DFT results

formula; space group; method; N(E) within ~0.4 eV of EF [states/eV per atom]; spin polarization near EF [%]; largest on-site spin moment [μ_B]
manganese selenide Mn3Se4; Fd-3m; HSE06; 0.292; 88.05; 4.480